Computed values

According to transition-state theory on rev-vdW-DF2//r2SCAN+rVV10, the reaction Si2H6 → SiH3* + SiH3* on clean Si0.5Ge0.5(100)-p(2×2) with buckled dimers (surface cell area 1.22 nm², p = 10 Pa) (remark: this method missed its lab check on sticking probabilities; a lower path may exist; one random arrangement of the alloy; with estimated vibrations) has a log₁₀ of the net reaction rate per surface site (s⁻¹) at 150 °C, side reactions ignored of -3.2, a log₁₀ of the net reaction rate per surface site (s⁻¹) at 250 °C, side reactions ignored of -2.7, a log₁₀ of the net reaction rate per surface site (s⁻¹) at 350 °C, side reactions ignored of -2.3 and a log₁₀ of the net reaction rate per surface site (s⁻¹) at 450 °C, side reactions ignored of -2.0.

At the PBE0-D3(BJ)//ωB97X-D3(BJ) level, the gas-phase dissociative ionization e⁻ + Zr(NEtMe)3 → Zr(NEtMe)2⁺ (rearranged) + NEtMe + 2 e⁻ (remark: not checked against measurements) shows a minimum energy thermochemically required for the reaction at 0 K of 8.73 eV.

At the PBEsol + Boltzmann transport level, face-centred cubic rhodium with a clean, flat (111) surface (1×1 surface unit cell) (remark: the same calculation in r2SCAN missed its lab check) shows a fraction of drift momentum lost in surface scattering, 1 - p (0 if specular) of 0.630, an excess resistivity × film thickness per surface, thick-film limit of 3.29 μΩ cm nm, a surface diffuseness 1 − p of the unrelaxed structure (0 = fully specular) of 0.629 and a thickness-normalised excess resistivity Δρ·d for one surface of a thick film, 100% diffuse scattering of 5.22 μΩ cm nm.

According to r2SCAN+rVV10, the reaction [C4H9O3P]H* + Hf(NMe2)4 → [C4H9O3P]Hf(NMe2)3* + HNMe2 (Hf(NMe2)4 = tetrakis(dimethylamido)hafnium) at a full inhibitor layer of butylphosphonic acid (bound by BuPO3H2 + OH* → PC4H10O3* + H2O; 3.4 per nm²) on a-SiO2 slab with 4.1 surface OH per nm² (A = 1.45 nm² per cell) (remark: not checked against measurements; a chelated product may be lower; one patch of a glass that a learned potential made; the slab has a lower form) has an adsorbed-product state energy with respect to the isolated reactants of -2.60 eV and an energy of the separated products relative to the separated reactants of -1.98 eV.

At the rev-vdW-DF2//r2SCAN+rVV10 level, the reaction O-H* + Ta(NMe2)5 → O-Ta(NMe2)4* + HNMe2 (first ligand exchange) on amorphous Ta2O5 with an areal OH density of 4.7 groups/nm² (A = 1.27 nm² per surface cell) (remark: r2SCAN+rVV10 missed its lab check on barriers; no saddle was found; one patch of a glass that a learned potential made; the barrier from the intact adsorbed state is unknown) shows an overall kinetic barrier for reaction and desorption (largest cumulative climb between any state and a later one) of 0.86 eV.

According to harmonic transition-state theory on RPBE//rev-vdW-DF2, the reaction N2H4* + O* → NH2NH* + OH* on Ru(10-11) (remark: the barrier may be too low, as DFT didn't follow the whole path) has a log₁₀(k_1/s⁻¹), forward step, per site with θ = 1 for each adsorbed reactant, T = 200 °C of 6.7, a log₁₀(k_1/s⁻¹), forward step, per site with θ = 1 for each adsorbed reactant, T = 300 °C of 7.7, a log₁₀(k_1/s⁻¹), forward step, per site with θ = 1 for each adsorbed reactant, T = 400 °C of 8.4 and a log10(k_rev/s⁻¹) at 300 °C, per site at unit coverages of 6.6.

According to HSE06 on r2SCAN geometries, an O atom (bonded to 2 In and 1 Ga; to 2 In and 2 Ga without the defect; 3.01 Å from the defect) at interstitial H (charge -1; as a hydroxyl; nearest metals Ga at 2.3 Å, Ga at 2.4 Å, Ga at 3.0 Å, Ga at 3.0 Å and Ga at 3.1 Å) in low-density non-crystalline InGaZnO4 (mass density 5.53 g/cm³) (remark: such values missed their lab check; a learned potential made the glass; metals trap two of the electrons, and in HSE06 such forms are almost never as stable as charge +1; includes a lasting rearrangement of the glass; the sign means little, as η is near 1) has an oxygen-17 quadrupolar coupling C_Q of 3.18 MHz.

According to HSE06 (relaxed in HSE06) + transition-state theory with r2SCAN prefactors, a V_O+2H complex in a-InGaZnO (In:Ga:Zn = 4:2:3) (mean of the values at the individual sites) (remark: a learned potential made the glass; not checked against measurements; in r2SCAN it would probably ionise first at some sites; a larger cell would probably lower r2SCAN's barrier at most sites) has a log10 k, k in s⁻¹, for the lowest-barrier conversion of two H on metals into H2, charge state 0, 100 °C of -5.4, a log10 k, k in s⁻¹, for the lowest-barrier conversion of two H on metals into H2, charge state 0, 250 °C of 0.0 and a log10 k, k in s⁻¹, for the lowest-barrier conversion of two H on metals into H2, charge state 0, 400 °C of 3.0.

At the r2SCAN level, Ca on Al's site next to interstitial H in alpha-Al2O3 in R-3c (charge +1, C1 symmetry, local vibrational mode: the highest of 3, mainly a stretch of O-H) (remark: rough, as the stretch pulls hard on its neighbours) shows a H→D isotope shift of the defect's harmonic vibrational frequency of -854.0 1/cm, a H/D wavenumber ratio in the harmonic approximation on deuteration of the defect of 1.371 and a Δω_harm (¹⁶O → ¹⁸O at an O site 0.99 Å from the defect H) of -10.8 1/cm.

According to r2SCAN, a Ga atom (bonded to 5 O; 2.35 Å from the defect) at interstitial H (charge -1; as a hydroxyl; nearest metals Zn at 2.1 Å, Zn at 2.3 Å, Ga at 2.3 Å, In at 2.7 Å and In at 3.0 Å) in amorphous 2:1:1 indium-gallium-zinc oxide (remark: not checked against measurements; a learned potential made the glass; it may ionize in a larger cell; metals trap two of the electrons, and in HSE06 such forms are almost never as stable as charge +1; without the cell's charged background, about 0.2 eV higher per unit of positive charge; with the core hole its sign may differ) has a Ga 1s binding energy shift in the initial-state approximation, relative to the Ga mean in the pristine film of -0.16 eV and an initial-state Ga 1s core-level shift (CLS) from the same atom's binding energy in the pristine structure of 0.00 eV.

At the RPBE//rev-vdW-DF2 level, decomposition of surface-bound CF into carbon and F adatoms on Ir(211) shows an energy barrier for the surface reaction from the adsorbed initial state of 1.22 eV.

According to PBEsol, Os on Al's site paired with one Al vacancy in OsAl in Pm-3m (remark: the same calculation in r2SCAN missed its lab check on diffusion in compounds; its lowest form is Os vacancy plus 2 × Os on Al's site; a lower path may exist) has a diffusion energy barrier of 3.21 eV, an activation energy for diffusion (formation + migration), stoichiometric crystal at 300 °C of 5.42 eV and an activated-state energy for the defect jump, measured from the unreconstructed structure of 1.33 eV.

At the rev-vdW-DF2 on r2SCAN+rVV10 geometries level, free-standing monolayer 1H-MoS2 with a 21.8°, S-S-bonded 5-7 tilt boundary and one adsorbed Li atom (remark: not checked against measurements) shows a cross-layer diffusion barrier starting at the landing site of 0.90 eV.

According to r2SCAN+rVV10, (Al + F)-doped rutile TiO2 (8-f.u. cell, 1 Ti replaced with Al, 1 O replaced with F) (coherent epitaxial (101) film on SnO2, most stable of the arrangements tested, P1 structure, in the ideal rutile frame) (remark: not checked against measurements; for one orientation of the dopants; undoped rutile TiO2 comes out much too soft; includes local shifts around the defects) has an average Ti polar off-centering along a of 0.099 Å, a mean Ti polar displacement along the b axis of 0.012 Å and a mean Ti polar displacement along the c axis of 0.095 Å.

According to transition-state theory on r2SCAN+rVV10, the reaction MoO2Cl2 → MoO2Cl* + Cl* at a full inhibitor layer of benzaldehyde (bound by benzaldehyde → C7H5O* + ½ H2; 2.0 per nm²), less one molecule per cell, on bare molybdenum(110) (surface cell area 1.54 nm², p = 10 Pa) (remark: not checked against measurements; an upper limit; with estimated vibrations) has a decadic logarithm of the reaction probability per incident molecule at 400 °C of 0.0.

According to r2SCAN+rVV10, antipolar orthorhombic (Pbca) ZrO2 doped with 6.25 cat.% Y, charge-compensated by oxygen vacancies on 1.56% of the O sites (lattice-matched to the polar phase's (111) plane under +3% biaxial strain, own minimum-energy orientation, cation disorder from a single Zr30Y2O63 SQS) has an effective coordination number (ECN) of Y of 6.4, a mean interatomic distance from Y to its bonded neighbors of 2.292 Å, an effective coordination number (ECN) of Zr of 6.6, a mean interatomic distance from Zr to its bonded neighbors of 2.162 Å, an effective coordination number (ECN) of O of 3.4 and a mean interatomic distance from O to its bonded neighbors of 2.167 Å.

At the HSE06 on r2SCAN+rVV10 geometries level, layered hexagonal (held flat) AlN with Lu on 33.3% of the cation sites (clamped to the wurtzite phase's (0001) plane at -3% biaxial strain, one quasi-random Al32Lu16N48 cell) (remark: not checked against measurements) shows a valence-band edge referenced to that of the wurtzite film, with anion-site alignment of 0.72 eV and a conduction band minimum relative to that of the wurtzite film, aligned at the anions of -0.39 eV.

According to PBE0-D3(BJ)/SMD//B3LYP-D4, the aqueous oxidation of the Si-As bond of SiH2(OH)-AsH2 (a cluster model of arsenic-doped silicon) by HO2⁻ (extra explicit H2O: 3, etchant: 1 mol/L, reaction type: multistep oxidation) (remark: this method missed its lab check) has a ΔG(separated reactants → reactant complex) at 25 °C of -15.6 kJ/mol, a free energy of the Si–O bond-forming transition state TS1 relative to the isolated reactants at 25 °C of 26.3 kJ/mol, a free energy of the adduct intermediate relative to the isolated reactants at 25 °C of -4.0 kJ/mol, a TS2 free energy at 25 °C referenced to infinitely separated reactants (As-O bond making, Si-As and O-O bond breaking, H transfer) of 19.3 kJ/mol and a Gibbs energy ΔG of the post-reactive complex relative to the reactants at infinite separation (25 °C) of -369.3 kJ/mol.

At the rev-vdW-DF2 on r2SCAN+rVV10 geometries level, the reaction Si-O + HF → Si-F + H-O of one molecule with one Si-O bond in non-crystalline SiO2 with 1 mol of OH per 6 mol of Si (simulation cell Si36O75H6) (representative scissile bond of 1.61 Å, attacked Si center 4-fold coordinated by O, departing O 2-fold by Si with a bond angle of 156°) (remark: barely checked against measurements; the glass is a bond-switching model; probably about 0.2 eV too low, to judge by coupled cluster on molecules; the attacked bond doesn't fully break) shows an E(TS) − E(free molecule) − E(empty glass) of 1.05 eV and an activation energy E_a from the lowest-energy pre-reaction state at the bond of 1.15 eV.

At the r2SCAN+rVV10 level, BF3 adsorbed on the clean anatase TiO2(101) surface (not dissociated, surface concentration 0.86E14 cm-2) shows a Bader charge on the adsorbate (net, positive for electron loss) of 0.02 e and a vacuum level shift upon adsorption of 0.87 eV.

According to LAK on r2SCAN geometries, a Ga atom (bonded to 4 O; 3.35 Å from the defect) at an O vacancy (charge 0; the missing O was bonded to 2 Ga and 1 Zn; nearest metals Ga at 1.6 Å, Ga at 1.8 Å, Zn at 2.5 Å, Ga at 3.0 Å and Ga at 3.3 Å) in non-crystalline Ga-Zn oxide of metal composition Ga:Zn = 5:1 (remark: such values missed their lab check; a learned potential made the glass) has a ⁷¹Ga quadrupole coupling C_Q (eQV_zz/h) of 25.0 MHz.

According to r2SCAN+rVV10 with HSE06 band edges, interstitial W in wurtzite CdS in P63mc (remark: a lower state may be missing; spin-orbit coupling matters here, and is left out; less sure for a partly filled d or f shell; a charge may not be stable) has a transition level ε(2+/1+) measured from the VBM of 1.51 eV and a transition level ε(2+/1+) measured down from the CBM of 0.72 eV.

According to PBE0-D3(BJ)/SMD//B3LYP-D4 with no outer waters and a literature proton hydration energy, the reaction [NbO(O2)(OH)(H2O)3](aq) ⇌ [NbO(O2)(OH)2(H2O)2]⁻(aq) + H⁺(aq) (ligand, in any protonation state: peroxide) (remark: the same calculation in ωB97M-V/SMD missed its lab check; the method's mean absolute error on like measurements is 4.1 log units) has an acidity constant pK_a at 25 °C of 6.0.

At the r2SCAN molecular dynamics level, one impact of a neutral 15 eV Ar atom on p(2×2)-reconstructed clean Si(100) with buckled dimers (incident along the normal, aimed at a point 0.1 Å from the middle of the widest gap between the top atoms, on a line that passes 2.00 Å from Si 1.4 Å below the top and 0.10 Å from Si 2.7 Å below the top, slab at 0 K, depths below the host's highest atom, negative above it) (remark: one trajectory, not a mean) shows a substrate kinetic energy E_k at 671.7 fs of 4.62 eV.